First-principles data

* ordered Cs0.5K0.5C4N3 (Cm): PBEsol (remark: doubtful: the cell and its end members may not have kept one structure) ΔH_mix relative to KC4N3 (P-1) and CsC4N3 (P-1) 3.289 meV/atom